Calculated properties

With DFT-r2SCAN, we obtain for CaY2ScAs4 in P2/m a formation energy of -1.5 eV per atom.